Simulation summary

Crystal  System  Functional  Remark  Result
splitting of adsorbed H2 into 2 adsorbed hydrogen atoms on the molybdenum (321) surface carrying 2.4 cyclopentadienyl groups per square nanometer  1.67 nm² surface supercell  harmonic transition-state theory on r2SCAN+rVV10//rev-vdW-DF2  the same calculation in rev-vdW-DF2 missed its lab check on clean surfaces' barriers; the layer has a lower arrangement that the search missed  decadic logarithm of the forward rate coefficient in s⁻¹ at 200 °C 12.1; decadic logarithm of the forward rate coefficient in s⁻¹ at 300 °C 12.3; decadic logarithm of the forward rate coefficient in s⁻¹ at 400 °C 12.4; log10(k_rev/s⁻¹) at 300 °C, per site at unit coverages 3.9; log10 of the reactive sticking coefficient at 300 °C, neglecting site blocking by the layer 0.0
*CH3CH2I → *CH3CHI + *H on PF3*-precovered Ir(111), 2.9 PF3* nm⁻²  1.03 nm² surface supercell  harmonic transition-state theory on r2SCAN+rVV10//rev-vdW-DF2  the same calculation in rev-vdW-DF2 missed its lab check on clean surfaces' barriers; further bonds break past the saddle  decadic logarithm of the forward rate coefficient in s⁻¹ at 200 °C 3.4; decadic logarithm of the forward rate coefficient in s⁻¹ at 300 °C 4.9; decadic logarithm of the forward rate coefficient in s⁻¹ at 400 °C 6.0
AlH(CH3)2* → AlH(CH3)* + CH3* on Al-terminated θ-CuAl2(001) with 6.8 preadsorbed I atoms per nm²  1.46 nm² surface supercell  harmonic transition-state theory on RPBE//rev-vdW-DF2  the surface itself rearranges; an adsorbed state may be short-lived  decadic logarithm of the forward rate coefficient in s⁻¹ at 200 °C -1.1; decadic logarithm of the forward rate coefficient in s⁻¹ at 300 °C 1.2; decadic logarithm of the forward rate coefficient in s⁻¹ at 400 °C 2.8
dissociation of adsorbed MoO2Cl2 into adsorbed MoO2Cl and adsorbed Cl on the Si-terminated (110) surface of Mo3Si precovered with 7.4 Cl per nm²  1.35 nm² surface supercell  harmonic transition-state theory on RPBE//rev-vdW-DF2  the layer rearranges into a higher form than its reference, and a lower one may exist; the barrier may be too high, as the path starts above the reactants' lowest state; the saddle is mainly another motion than the bond's breaking; may be too fast, as any rise to the separated fragments isn't counted; the reactant is unbound in this method, so this means little  decadic logarithm of the forward rate coefficient in s⁻¹ at 200 °C -3.3; decadic logarithm of the forward rate coefficient in s⁻¹ at 300 °C -0.5; decadic logarithm of the forward rate coefficient in s⁻¹ at 400 °C 1.5
Ru(acac)2(CO)2* → Ru(acac)(CO)2* + acac* on Ru(10-15) with 5.9 CO nm⁻² preadsorbed  1.69 nm² cell, acac: acetylacetonate  harmonic transition-state theory on rev-vdW-DF2  this method missed its lab check on clean surfaces' barriers; DFT didn't follow the whole path; may be too fast, as any rise to the separated fragments isn't counted  decadic logarithm of the forward rate coefficient in s⁻¹ at 200 °C 0.7; decadic logarithm of the forward rate coefficient in s⁻¹ at 300 °C 3.2; decadic logarithm of the forward rate coefficient in s⁻¹ at 400 °C 5.0
HCOOH* → COOH* + H* on EtCp-precovered Rh(211) (1.7 EtCp/nm²)  1.78 nm² surface supercell  harmonic transition-state theory on rev-vdW-DF2  this method missed its lab check on clean surfaces' barriers  decadic logarithm of the forward rate coefficient in s⁻¹ at 200 °C 11.4; decadic logarithm of the forward rate coefficient in s⁻¹ at 300 °C 11.6; decadic logarithm of the forward rate coefficient in s⁻¹ at 400 °C 11.7; log10(k_rev/s⁻¹) at 300 °C, per site at unit coverages 5.5
reaction ScCp2Cl* → ScCp2* + Cl* on Sc/Si-terminated ScSi(010) (axes c < a < b)  -  harmonic transition-state theory on optB88-vdW//rev-vdW-DF2  the same calculation in rev-vdW-DF2 missed its lab check on barriers  decadic logarithm of the forward rate coefficient in s⁻¹ at 200 °C 9.9; decadic logarithm of the forward rate coefficient in s⁻¹ at 300 °C 10.4; decadic logarithm of the forward rate coefficient in s⁻¹ at 400 °C 10.7; log10(k_rev/s⁻¹) at 300 °C, per site at unit coverages 9.4; log10 of the reactive sticking coefficient at 300 °C 0.0
dissociation of adsorbed CH3OH into CH2OH* and H* on Al-terminated NiAl(100)  -  harmonic transition-state theory on r2SCAN+rVV10//rev-vdW-DF2  the same calculation in rev-vdW-DF2 missed its lab check on barriers  decadic logarithm of the forward rate coefficient in s⁻¹ at 200 °C 0.6; decadic logarithm of the forward rate coefficient in s⁻¹ at 300 °C 2.5; decadic logarithm of the forward rate coefficient in s⁻¹ at 400 °C 3.9; log10(k_rev/s⁻¹) at 300 °C, per site at unit coverages -4.1; log10 of the reactive sticking coefficient at 300 °C -4.0